{"formula": "baddeleyite-type HfO₂", "case": "lutetium-niobium pair (Lu_Hf–Nb_Hf), q = +1, S = 1/2, approximately C1 symmetry", "xc": "r2SCAN on HSE06 geometries", "net spin on all the Hf atoms [electrons]": -0.04, "net spin on all the Lu atoms [electrons]": 0.00, "net spin on all the Nb atoms [electrons]": 0.00, "net spin on all the O atoms [electrons]": 1.04}
{"formula": "α-quartz SiO2", "sg": "P3221", "case": "Ga on Si's site next to P on Si's site, charge +1, spin 1/2, about C1 symmetry, nucleus: Si with 4 O at 1.60 to 1.64 Å, 3.87 Å from the atom with the most spin", "xc": "HSE06", "remark": "HSE06, which gave the structure, may spread the hole too far", "net spin on the atom (in its Voronoi cell) [electrons]": 0.000, "net d spin on the atom (in its PAW sphere) [electrons]": 0.001}
{"formula": "bare Co(0001)", "case": "C atom (in C2H6In; bonded to 3 H and In; one of 2 alike) of the adsorbed product of the step InMe3 → InMe2* + Me*, coverage 1.19 per nm²", "xc": "RPBE ΔSCF on r2SCAN+rVV10 geometries", "remark": "its lab check passed, but had no case like this; the product may have lower forms", "core-level C 1s binding energy (from the Fermi level, calibrated to one measured line) [eV]": 283.04}
{"formula": "cleavage of the Si-C bond in Si(OH)₃-CH₂F by aqueous OH⁻, a cluster model for as-deposited and plasma-treated low-k dielectrics", "case": "microsolvated by 3 extra waters, 1 mol/L etchant, associative route", "xc": "ωB97M-V/SMD//B3LYP-D4", "remark": "this method missed its lab check; the change with temperature is unreliable", "Gibbs energy barrier at 80 °C (largest rise from the reactants or any minimum reached first) [kJ/mol]": 100.6, "log10 of the Eyring rate per bond in s⁻¹ (80 °C, 1 mol/L of etchant)": -2.0}
{"formula": "2H-MoSe2", "sg": "P63/mmc", "case": "Ba on Mo's site", "xc": "HSE06", "transition level above valence band (-1/-2) [eV]": 0.90, "transition level below conduction band (-1/-2) [eV]": 0.51}
{"formula": "Rh(100) with adsorbed CHCHCHCHCHCHO", "xc": "rev-vdW-DF2", "shortest bond from adsorbate C to surface Rh [Å]": 2.02, "shortest bond from adsorbate O to surface Rh [Å]": 2.01, "longest C-C bond length within the adsorbate [Å]": 1.47, "C-O bond length within the adsorbate [Å]": 1.33}
{"formula": "gallium vacancy near the heterointerface of pseudomorphic In₀.₅Ga₀.₅As grown on InP(001)", "case": "8.1 Å into the In0.5Ga0.5As from interface 1, at a site bonded to 4 As, Fermi level at the VBM of In0.5Ga0.5As, against α-Ga", "xc": "HSE06", "remark": "one site in one model; the defect moves or rebonds away from this site; a hybrid's energy for a metal is a doubtful reference; not checked against measurements", "formation energy (charge +3) [eV]": 3.03, "formation energy (charge +2) [eV]": 3.18, "formation energy (charge 0) [eV]": 3.57}
{"formula": "reaction Ni(EtCp)2* → Ni(cyclo[C(CHCH3)CHCHCHCH])(EtCp)* + H* on Ni/Si-terminated NiSi(111) precovered with 2.6 H per nm²", "case": "cell cross-section 1.54 nm^2", "xc": "rev-vdW-DF2", "remark": "this method missed its lab check on clean surfaces' barriers", "activation barrier from the adsorbed reactant [eV]": 0.95, "energy of the transition state less that on the clean surface, both relative to the gas [eV]": 0.36}
{"formula": "clean Ru(0001) surface", "case": "O atom (bonded to C and Ti) of intact adsorbed Ti(OiPr)4, adsorbate coverage of 0.63 per nm²", "xc": "r2SCAN ΔSCF on r2SCAN+rVV10 geometries", "remark": "not checked against measurements", "initial-state part of the O 1s shift (relative to O bonded to C and Ti in gaseous Ti(OiPr)4, after adding the adsorbate-free surface's work function) [eV]": 2.03}
{"formula": "bare wurtzite ZnO(10-10)", "case": "surface Zn atom (bonded to 3 O, and to F of the adsorbate; 0.1 Å above the adsorbate-free surface's top heavy atom; one of 2 alike) beside the adsorbed product of the step WF6 → WF5* + F*, coverage 0.75 per nm²", "xc": "PBEsol ΔSCF on r2SCAN+rVV10 geometries", "remark": "its lab check passed, but had no case like this; its calibration, in a metal, may not carry over; the product may have lower forms", "core-level Zn 2p3/2 binding energy (from the vacuum level of the adsorbate-free surface, calibrated to one measured line) [eV]": 1026.74}
{"formula": "c-BAs", "case": "silicon-hydrogen pair (Si_As–Hᵢ), energetically preferred configuration in each charge state", "xc": "DD-r2SCAN", "remark": "the pair may not be bound; not checked against measurements", "lowest principal value of the elastic dipole (positive if it expands the crystal) (charge -2, Fermi level at the valence band top) [eV]": 1.9, "middle principal value of the elastic dipole (positive if it expands the crystal) (charge -2, Fermi level at the valence band top) [eV]": 2.2, "highest principal value of the elastic dipole (positive if it expands the crystal) (charge -2, Fermi level at the valence band top) [eV]": 9.3}
{"formula": "w-AlN", "case": "silicon-zirconium pair (Si_Al–Zr_Al), charge 0, spin 1, about C1 symmetry, nucleus: Al with 4 N at 1.83 to 1.90 Å, 3.21 Å from the atom with the most spin", "xc": "DD-PBE0 on HSE06 geometries", "remark": "the isotropic part lacks core polarization", "isotropic ²⁷Al hyperfine coupling a [MHz]": 14.2, "axial ²⁷Al hyperfine coupling b (A∥ = a + 2b) [MHz]": 0.77}